Simulation summary

Compound  Case  Theory  Remark  Result
hydroxylated monoclinic HfO2(-111), with 2.3 terminal OH and 2.3 bridging OH per nm²  C atom (bonded to H and 2 C; one of 3 alike) of intact adsorbed MgCp2, coverage 0.76 per nm²  r²SCAN ΔSCF on r²SCAN+rVV10 geometries  its lab check passed, but had no case like this; partly dissociated, with a bond stretched by over 18%  C 1s XPS peak position on a binding-energy scale zeroed at the adsorbate-free surface's vacuum level and calibrated with one measured line 288.26 eV
reactant complex of the gas-phase ligand exchange Ru(dmpd)2 + Al(CH3)3 → Ru(dmpd)(CH3) + Al(dmpd)(CH3)2  singlet; dmpd: 2,4-dimethylpentadienyl  r²SCAN-D4//ωB97X-D3(BJ)  not checked against measurements  H_rel (298 K, separated reactants as zero) -32.5 kJ mol⁻¹
gas-phase reaction Si2H6 → SiH2 + SiH4  -  ωB97M-V//PBE0-D3(BJ)  -  enthalpy change of the reaction at 298 K 217.2 kJ mol⁻¹; reaction Gibbs free energy at 298 K and 1 bar 176 kJ mol⁻¹; reaction Gibbs free energy at 500 K and 1 bar 148 kJ mol⁻¹; reaction Gibbs free energy at 700 K and 1 bar 121 kJ mol⁻¹
gas-phase GaCl2⁺ production via e⁻ + GaCl2(NSi2H6) → GaCl2⁺ + NSi2H6 + 2e⁻  -  PBE0-D3(BJ)//ωB97X-D3(BJ)  not checked against measurements  thermochemical threshold Eth(0 K) 11.94 eV